Simulation summary

Crystal, Space group, observed, Theory, Remark, Result
ordered HfSe1.5S0.5, Pmn2_1, -, r2SCAN+rVV10, -, high-frequency edge of the phonon DOS 301 cm-1; frequency of the uppermost LO branch as q → 0 301 cm-1; average phonon wavenumber 158 cm-1; Debye temperature from the mean phonon frequency 304 K; width of the widest forbidden frequency range between phonon bands 0 cm-1; ZPE 29.4 meV atom⁻¹
ScNbO4, I41/a, -, r2SCAN, -, high-frequency edge of the phonon DOS 831 cm-1; frequency of the uppermost LO branch as q → 0 831 cm-1; average phonon wavenumber 379 cm-1; Debye temperature from the mean phonon frequency 726 K; width of the widest forbidden frequency range between phonon bands 31 cm-1; ZPE 70.4 meV atom⁻¹
Fe13Ge3, Pm-3m, -, r2SCAN, -, high-frequency edge of the phonon DOS 302 cm-1; average phonon wavenumber 200 cm-1; Debye temperature from the mean phonon frequency 385 K; width of the widest forbidden frequency range between phonon bands 0 cm-1; ZPE 37.3 meV atom⁻¹; constant-volume specific heat capacity at 298 K 0.388 J/g·K
ZrPdSn, F-43m, -, r2SCAN, -, high-frequency edge of the phonon DOS 215 cm-1; frequency of the uppermost LO branch as q → 0 215 cm-1; average phonon wavenumber 153 cm-1; Debye temperature from the mean phonon frequency 293 K; width of the widest forbidden frequency range between phonon bands 0 cm-1; ZPE 28.4 meV atom⁻¹
RbUO2(NO3)3, R-3c, -, r2SCAN, -, high-frequency edge of the phonon DOS 1581 cm-1; frequency of the uppermost LO branch as q → 0 1581 cm-1; average phonon wavenumber 505 cm-1; Debye temperature from the mean phonon frequency 969 K; width of the widest forbidden frequency range between phonon bands 435 cm-1; ZPE 93.9 meV atom⁻¹
NiGe2, Cmce, -, r2SCAN, -, high-frequency edge of the phonon DOS 260 cm-1; average phonon wavenumber 160 cm-1; Debye temperature from the mean phonon frequency 306 K; width of the widest forbidden frequency range between phonon bands 8 cm-1; ZPE 29.7 meV atom⁻¹; constant-volume specific heat capacity at 298 K 0.348 J/g·K
CdZn3Se4, Amm2, -, r2SCAN+rVV10, -, high-frequency edge of the phonon DOS 244 cm-1; frequency of the uppermost LO branch as q → 0 244 cm-1; average phonon wavenumber 147 cm-1; Debye temperature from the mean phonon frequency 281 K; width of the widest forbidden frequency range between phonon bands 0 cm-1; ZPE 27.3 meV atom⁻¹
FrAs4O6Cl, P6/mmm, -, r2SCAN+rVV10, -, high-frequency edge of the phonon DOS 809 cm-1; average phonon wavenumber 311 cm-1; Debye temperature from the mean phonon frequency 597 K; width of the widest forbidden frequency range between phonon bands 200 cm-1; ZPE 57.8 meV atom⁻¹; constant-volume specific heat capacity at 298 K 0.363 J/g·K
CrB-type NbB, Cmcm, "Debye temperature 566 K (calorimetric, traces of Nb3B2, low-temperature specific heat)", r2SCAN, -, high-frequency edge of the phonon DOS 661 cm-1; average phonon wavenumber 397 cm-1; Debye temperature from the mean phonon frequency 761 K; width of the widest forbidden frequency range between phonon bands 161 cm-1; ZPE 73.8 meV atom⁻¹; constant-volume specific heat capacity at 298 K 0.351 J/g·K
BaIr2B2, I4/mmm, -, r2SCAN, -, high-frequency edge of the phonon DOS 682 cm-1; average phonon wavenumber 283 cm-1; Debye temperature from the mean phonon frequency 543 K; width of the widest forbidden frequency range between phonon bands 158 cm-1; ZPE 52.7 meV atom⁻¹; constant-volume specific heat capacity at 298 K 0.188 J/g·K
ZnCoSi2O6, C2/c, -, r2SCAN+U, -, high-frequency edge of the phonon DOS 1116 cm-1; frequency of the uppermost LO branch as q → 0 1116 cm-1; average phonon wavenumber 465 cm-1; Debye temperature from the mean phonon frequency 892 K; width of the widest forbidden frequency range between phonon bands 54 cm-1; ZPE 86.5 meV atom⁻¹
HfTi5N5, C2/m, -, r2SCAN, -, high-frequency edge of the phonon DOS 711 cm-1; average phonon wavenumber 375 cm-1; Debye temperature from the mean phonon frequency 720 K; width of the widest forbidden frequency range between phonon bands 74 cm-1; ZPE 69.8 meV atom⁻¹; constant-volume specific heat capacity at 298 K 0.423 J/g·K
3R-NbSe2, -, NbSe2 (P63/mmc): Debye temperature 210 K, r2SCAN+rVV10, -, high-frequency edge of the phonon DOS 301 cm-1; average phonon wavenumber 177 cm-1; Debye temperature from the mean phonon frequency 339 K; width of the widest forbidden frequency range between phonon bands 0 cm-1; ZPE 32.9 meV atom⁻¹; constant-volume specific heat capacity at 298 K 0.279 J/g·K
ZrFe6Ge6, P6/mmm, -, r2SCAN, "may be too low, without LO-TO splitting", high-frequency edge of the phonon DOS 323 cm-1
hexagonal K2MnF6, -, -, r2SCAN+U, -, high-frequency edge of the phonon DOS 682 cm-1; average phonon wavenumber 271 cm-1; Debye temperature from the mean phonon frequency 521 K; width of the widest forbidden frequency range between phonon bands 157 cm-1; ZPE 50.5 meV atom⁻¹; constant-volume specific heat capacity at 298 K 0.761 J/g·K
MgIn2Te4, R-3m, -, r2SCAN+rVV10, -, high-frequency edge of the phonon DOS 250 cm-1; frequency of the uppermost LO branch as q → 0 241 cm-1; average phonon wavenumber 117 cm-1; Debye temperature from the mean phonon frequency 224 K; width of the widest forbidden frequency range between phonon bands 11 cm-1; ZPE 21.7 meV atom⁻¹
Ba3Co10O17, R-3m, -, r2SCAN+U, "may be too low, without LO-TO splitting", high-frequency edge of the phonon DOS 724 cm-1
RbSbBrF3, P-1, -, r2SCAN, -, high-frequency edge of the phonon DOS 561 cm-1; frequency of the uppermost LO branch as q → 0 561 cm-1; average phonon wavenumber 184 cm-1; Debye temperature from the mean phonon frequency 352 K; width of the widest forbidden frequency range between phonon bands 166 cm-1; ZPE 34.1 meV atom⁻¹
CuAs2O6, C2/m, -, r2SCAN, -, high-frequency edge of the phonon DOS 779 cm-1; average phonon wavenumber 437 cm-1; Debye temperature from the mean phonon frequency 839 K; width of the widest forbidden frequency range between phonon bands 0 cm-1; ZPE 81.4 meV atom⁻¹; constant-volume specific heat capacity at 298 K 0.497 J/g·K
PdAu2F8, P2_1/c, -, r2SCAN, -, high-frequency edge of the phonon DOS 627 cm-1; frequency of the uppermost LO branch as q → 0 627 cm-1; average phonon wavenumber 270 cm-1; Debye temperature from the mean phonon frequency 518 K; width of the widest forbidden frequency range between phonon bands 175 cm-1; ZPE 50.2 meV atom⁻¹
MgInRhO4, P4122, -, r2SCAN, -, high-frequency edge of the phonon DOS 679 cm-1; frequency of the uppermost LO branch as q → 0 679 cm-1; average phonon wavenumber 377 cm-1; Debye temperature from the mean phonon frequency 724 K; width of the widest forbidden frequency range between phonon bands 29 cm-1; ZPE 70.2 meV atom⁻¹
La3PdO6, R-3, -, r2SCAN, -, high-frequency edge of the phonon DOS 552 cm-1; average phonon wavenumber 272 cm-1; Debye temperature from the mean phonon frequency 522 K; width of the widest forbidden frequency range between phonon bands 0 cm-1; ZPE 50.6 meV atom⁻¹; constant-volume specific heat capacity at 298 K 0.342 J/g·K
ZrMo2O8, C2/c, -, r2SCAN, -, high-frequency edge of the phonon DOS 1030 cm-1; average phonon wavenumber 404 cm-1; Debye temperature from the mean phonon frequency 774 K; width of the widest forbidden frequency range between phonon bands 52 cm-1; ZPE 75.1 meV atom⁻¹; constant-volume specific heat capacity at 298 K 0.483 J/g·K
ordered Hg0.5Cd0.5Se, Pmn2_1, -, r2SCAN+rVV10, "may be too low, without LO-TO splitting", high-frequency edge of the phonon DOS 194 cm-1
Ca2Sc2Si2O, I4/mmm, -, r2SCAN, "may be too low, without LO-TO splitting", high-frequency edge of the phonon DOS 497 cm-1
Ni2WSe4, I-42m, -, r2SCAN+rVV10, -, high-frequency edge of the phonon DOS 306 cm-1; average phonon wavenumber 164 cm-1; Debye temperature from the mean phonon frequency 314 K; width of the widest forbidden frequency range between phonon bands 19 cm-1; ZPE 30.4 meV atom⁻¹; constant-volume specific heat capacity at 298 K 0.265 J/g·K
Na6CaI8, Fm-3m, -, r2SCAN+rVV10, -, high-frequency edge of the phonon DOS 205 cm-1; frequency of the uppermost LO branch as q → 0 205 cm-1; average phonon wavenumber 98 cm-1; Debye temperature from the mean phonon frequency 187 K; width of the widest forbidden frequency range between phonon bands 30 cm-1; ZPE 18.2 meV atom⁻¹
Bi2MgS4, C2/m, -, r2SCAN, -, high-frequency edge of the phonon DOS 347 cm-1; frequency of the uppermost LO branch as q → 0 347 cm-1; average phonon wavenumber 174 cm-1; Debye temperature from the mean phonon frequency 334 K; width of the widest forbidden frequency range between phonon bands 7 cm-1; ZPE 32.3 meV atom⁻¹
SrWF6, P-1, -, r2SCAN+U, -, high-frequency edge of the phonon DOS 633 cm-1; average phonon wavenumber 259 cm-1; Debye temperature from the mean phonon frequency 496 K; width of the widest forbidden frequency range between phonon bands 80 cm-1; ZPE 48.1 meV atom⁻¹; constant-volume specific heat capacity at 298 K 0.441 J/g·K
rock-salt TiC, Fm-3m, "Debye temperature 845 K (calorimetric, per gram-atom of alloy, low-temperature heat capacity)", r2SCAN, -, high-frequency edge of the phonon DOS 743 cm-1; average phonon wavenumber 450 cm-1; Debye temperature from the mean phonon frequency 863 K; width of the widest forbidden frequency range between phonon bands 46 cm-1; ZPE 83.7 meV atom⁻¹; constant-volume specific heat capacity at 298 K 0.566 J/g·K
CsZn4(BO3)3, P2/c, -, r2SCAN, -, high-frequency edge of the phonon DOS 1448 cm-1; frequency of the uppermost LO branch as q → 0 1448 cm-1; average phonon wavenumber 469 cm-1; Debye temperature from the mean phonon frequency 899 K; width of the widest forbidden frequency range between phonon bands 195 cm-1; ZPE 87.2 meV atom⁻¹
Ca3Pd2, R-3, -, r2SCAN, -, high-frequency edge of the phonon DOS 216 cm-1; average phonon wavenumber 123 cm-1; Debye temperature from the mean phonon frequency 236 K; width of the widest forbidden frequency range between phonon bands 8 cm-1; ZPE 22.9 meV atom⁻¹; constant-volume specific heat capacity at 298 K 0.362 J/g·K